Calculated properties

According to GGA-PBE, NaMoO3 [R-3c] has a computed energy band gap of 0.00 eV.
According to GGA-PBEsol, the (11-20) surface of Si2CGe [P3m1] (10.3 Å film) has a computed energy band gap of 0.00 eV.
At the r²SCAN level, a (10-10)-cut slab of intermetallic AuCuSn2 (about 7 Å thick) shows a computed energy band gap of 0.00 eV.
According to MACE-MPA-0 (machine-learned potential), Ge substituting for In in MgIn2TiN4 [P-6m2] (1 in 8) has a substitution energy of -1.00 eV.
At the GGA-PBEsol level, a vanadium atom occupying a Ta lattice site in intermetallic TaFe2 [Fd-3m] (1 in 8) (remark: doubtful) shows a DOS near EF (about ±0.4 eV) of 1.280 states/eV per atom, a spin polarization near the Fermi level of -9.83 %, a net spin magnetization integrated over the cell of 16.77 μB and a largest single-site spin moment (m_max) of 1.290 μB.
At the GGA-PBEsol level, ordered Ge0.25Si0.75 (100) [C2/m] (6.3 Å film, hydrogen-capped) shows a slab thickness between the outermost non-H nuclei of 3.878 Å and a minimum interatomic distance excluding H atoms of 2.344 Å.
According to GGA-PBEsol, an In atom occupying a Si lattice site (In_Si) (next to 4 Co, 2 Pt and 2 Si) in cobalt platinum silicide CoPtSi2 [Pmc2_1] (25% In) has a DOS near EF (about ±0.4 eV) of 0.499 states/eV per atom.
According to GGA-PBEsol, intermetallic RuCo4 (001) [C2/m] (5.3 Å film) (remark: doubtful) has a total magnetic moment per atom of 1.23 μB per atom.
At the AM05 level, tetragonal WSi2 (110) (4.5 Å film) shows an electron work function of 4.38 eV. As measured, WSi2 (I4/mmm) has a work function of 4.7 eV (300 K).
According to DFT-LDA, the (110) surface plane of cesium mercury oxide Cs2HgO2 [I4/mmm] (12.8 Å film) has an electron affinity χ of 1.93 eV.
At the DFT-LDA level, ZrMoWN3 [Cmc21] (remark: doubtful: it includes the strain energy of another functional's geometry) shows a formation energy from the elements of -1.10 eV per atom.
According to GGA-PBE, a (111)-cut slab of ordered Mg0.25Cd0.75 (about 10 Å thick, with Zn for the outermost Cd) has a mean nearest-neighbour distance of 2.959 Å, a vertical distance between the top and bottom atoms of 7.747 Å and a substituent–host nearest-neighbor distance in the film of 3.000 Å.
According to GGA-PBEsol, the (001) surface of LiGaO2 [I41/amd] (8.5 Å film) has a computed energy band gap of 1.48 eV. Experimentally, bulk LiGaO2 (orthorhombic, Pna21) has a band gap of 5.6 eV.
At the PBEsol+D3(BJ) level, rock-salt ZnO (001) (10.7 Å film) shows a surface energy γ of 1.49 J/m2.
According to PBE0@PBE, a neutral Te monovacancy (V_Te) (site 4 of 4) in a sheet of Bi2Sb2SeSTe4 (20-atom cell) (remark: doubtful) has an ionization energy of 5.65 eV.
At the LAK level, Al3PAs2 (010) [Imm2] (18.0 Å film) (remark: doubtful: it includes the strain energy of another functional's geometry) shows a surface energy γ of 0.90 J/m2.
At the PBEsol+D3 level, a freestanding sheet of SiH [P-3m1] (1 layer) shows an ionization energy of 5.05 eV.
At the TPSS level, a neutral Ge vacancy (next to 3 S and 3 Se) in SnGe3SSe3 [R3m] (32-atom cell, from the pure elements) (remark: doubtful: it includes the strain energy of another functional's geometry) shows a defect formation energy of 0.56 eV.
According to GGA-PBEsol, a neutral Cd monovacancy (V_Cd) in Cu2CdSiSe4 [I-4] (32-atom cell, from the pure elements) has a defect formation energy of 1.51 eV.
According to HSE06@PBE, HfSiO4 (110) [I4_1/amd] (4.7 Å film) has an electron affinity χ of 3.44 eV.
At the GGA-PBE level, thortveitite-type Cd2As2O7 (110) [C2/m] (16.7 Å film) shows an electron affinity χ of 5.48 eV.
According to r²SCAN, a freestanding sheet of Ta3MoSe5S3 has a DOS near EF (about ±0.4 eV) of 0.472 states/eV per atom.
According to MACE-MPA-0 (machine-learned potential), Zn substituting for Al in D019 YAl3 [P63/mmc] (1 in 18) has a substitution energy of 0.22 eV.
At the PET-MAD-S 1.6 (machine-learned potential) level, ordered Cd0.75Zn0.25Se (11-20) [P3m1] (4.2 Å film) shows a surface energy γ of 0.28 J/m2.